HSE06//r2SCAN+rVV10 gives the reaction H(surface) + 1/2 F2(g) → F(surface) + 1/2 H2(g) on H-terminated Si(111) (one H per top Si atom) with 5.2 H per nm² replaced by F (in-plane supercell area: 1.15 nm2) (remark: r2SCAN+rVV10 missed its lab check on metals) a mean energy change of the reaction on going from zero to this coverage of -3.70 eV.
r2SCAN meta-GGA gives an In atom (bonded to 5 O; to 6 O without the defect; 3.68 Å from the defect) at an O vacancy holding one H (charge -1; as H on metal; the missing O was bonded to 3 In and 1 Ga; nearest metals Ga at 2.3 Å, In at 2.3 Å, In at 2.4 Å, In at 2.5 Å and Zn at 3.1 Å) in amorphous phase of In-Ga-Zn-O with 1:2:1 cation stoichiometry (remark: such values missed their lab check, which had only other elements; a learned potential made the glass; it may ionize in a larger cell; metals trap two of the electrons, and in HSE06 such forms are almost never as stable as charge +1; includes a lasting rearrangement of the glass) a quadrupole coupling constant C_Q of ¹¹⁵In of -182 MHz and an EFG asymmetry parameter η of 0.80.
r2SCAN+rVV10 on rescaled rev-vdW-DF2 geometries gives one S atom in Rh(100) (substitutional site, top surface layer) (S moves off-site on relaxation) (remark: the same calculation in rev-vdW-DF2 missed its lab check on pure metals) a formation energy of substitutional S on the Rh site relative to H$_{2}$S(g) − H$_{2}$(g) and Rh(s) of -2.06 eV and a seg. energy (ref. like site at depth 3.7 Å, negative favors this site) of -3.32 eV.
r2SCAN meta-GGA predicts that Mg substituting for Ti at the (011) twin boundary in C54 TiSi2 (0.88 solute atoms per nm², with a the shortest axis and c the longest) (remark: not checked against measurements) has an energy of segregation from the same kind of site in bulk TiSi$_{2}$ to the most stable site (negative if bound) of -0.70 eV.
r2SCAN-D4/SMD//B3LYP-D4 predicts that the aqueous reaction of water with the GaAs model cluster GaCl$_{2}$(H$_{2}$O)-AsH$_{2}$ that breaks the Ga–As bond (+3 explicit H2O, pure H2O, hydrolysis) (remark: this method missed its lab check; the metal has fewer neighbors than in many solids, so may react far more easily than its film; the metal may hold too few waters; ωB97M-V's barriers on metals are below measured ones) has a ΔG‡ at 25 °C (maximum rise in G from the reactants or any prior minimum) of 53.0 kJ mol⁻¹ and a common logarithm of the transition-state theory (TST) rate per bond per second in pure water at 25 °C of 3.5.
HSE06 on r2SCAN geometries predicts that an In atom (bonded to 5 O; 3.91 Å from the defect) at an O vacancy (charge 0; the missing O was bonded to 3 Ga; nearest metals Ga at 1.4 Å, Ga at 1.5 Å, Ga at 2.3 Å, Ga at 2.7 Å and Ga at 3.4 Å) in amorphous In-Ga oxide (In:Ga = 1:5) (remark: such values missed their lab check, which had only other elements; a learned potential made the glass; includes a lasting rearrangement of the glass) has a quadrupole coupling constant C_Q of ¹¹⁵In of -323 MHz.
ωB97X-D3(BJ) predicts that the transition structure for OsO$_{2}$(NH$_{2}$O)(OH) formation by gas-phase addition of NH$_{3}$ to OsO$_{4}$ (singlet reaction channel) has a bond-breaking H···N distance of 1.09 angstrom, a MBO(H–N) for the breaking bond of 0.79, an incipient H–O bond distance of 1.46 angstrom, a Mayer bond order (MBO) of the H–O bond being formed of 0.23, an incipient N–O bond distance of 1.76 angstrom and a Mayer bond order (MBO) of the N–O bond being formed of 0.55.
r2SCAN on HSE06 geometries predicts that Zn on In's site in InGaZnO4 in P2/m (Ga and Zn ordered in rows, charge 0, spin 1/2, on the In site with 6 O at a mean 2.19 Å, about C2h symmetry, nucleus: O with 2 Ga at 1.90 Å and 1 Zn at 2.00 Å, 3.01 Å from the atom with the most spin, mean of 4 alike) has a quadrupolar coupling constant χ of oxygen-17 of 4.99 MHz and a site spin magnetisation (Voronoi-cell integration) of 0.021 electrons.